DFT results

compound; space group; functional; surface energy per unit area [J/m^2]
(311) cubic pyrochlore Nb2Ca2O7 surface; -; DFT (r2SCAN); 1.46
(10-12) FeMn4Ge3 surface; P-31m; DFT (r2SCAN); 1.28